According to r2SCAN, ZrNiAl-type YbPdSn has an Yb 5d contribution to N(EF) in states per eV per Yb atom of 0.52, an Yb 4f contribution to N(EF) in states per eV per Yb atom of 1.74, a Pd 4d contribution to N(EF) in states per eV per Pd atom of 0.18, a Sn 5s contribution to N(EF) in states per eV per Sn atom of 0.026 and a Sn 5p contribution to N(EF) in states per eV per Sn atom of 0.62.
At the r2SCAN level, Sr2Ru3O8 (C2/m) shows an elastic stiffness constant C46 of 13.1 GPa.
According to r²SCAN+rVV10 shifted to the HSE06 gap, Ba₈PN₃Br₄ (R3̄m) has a calculated absorption onset energy minus bandgap of 0.27 eV, a direct absorption edge (α = 10 μm⁻¹) of 2.82 eV, a direct-transition absorption coefficient α(589 nm) of 0.91 per μm and a theoretical maximum power conversion efficiency of a 0.5 μm thick solar cell from direct absorption of 18.9 %.
At the r²SCAN+rVV10 level, LiBaTe₂ (P4/nmm) shows an average Li Bader charge of 0.87 e, an average Ba Bader charge of 1.37 e and an average Te Bader charge of -1.12 e.
According to r²SCAN+rVV10, Y2BiSe (R-3m) (remark: metallic, and in good metals electrons carry most of the heat) has a ratio of bulk to shear moduli (K/G) of 1.67, a longitudinal sound velocity of 4.25 km s⁻¹, a transverse acoustic velocity of 2.45 km s⁻¹, a mean acoustic wave velocity of 2.72 km s⁻¹, a Debye temp. of 269 K and a minimum phonon thermal conductivity of 0.56 W/m·K.
According to r2SCAN, TbRu₂CP (Cmcm) has an absorption cross section per particle volume (C_abs/V) for a small sphere immersed in water, 400 to 700 nm of 13 μm²/μm³ and an absorption cross section per particle volume (C_abs/V) for a small sphere immersed in water, 700 to 1350 nm of 5.4 μm²/μm³.
According to r²SCAN+U, Co(PO₄)(OH) (P1̄) has a total magnetic moment per atom of 0.00 μ_B/atom.
At the r2SCAN level, Sc6Zn5Ga (Cmmm) shows a ρ × λ (worst axis) of 15.3 ×10⁻¹⁶ Ω m².
According to r2SCAN, Sc6RhCu2 (Immm) has a DOS at EF of 0.78 per eV per atom.
At the r2SCAN level, Lu2Ge2O7 (P-1) shows an average Lu Bader charge of 2.28 e, an average Ge Bader charge of 2.46 e and an average O Bader charge of -1.35 e.
According to r²SCAN+rVV10, Ba₂CdTe₃ (Pnma) has a formation energy per atom of -1.59 eV atom⁻¹.
At the r²SCAN shifted to the HSE06 gap level, double perovskite NaGdMgWO₆ shows a refractive index at 589 nm for light polarized nearly perpendicular to the ab plane of 2.05, a n(589 nm) at 5° from the a axis of 2.10 and a n (E ∥ b, λ = 589 nm) of 2.11.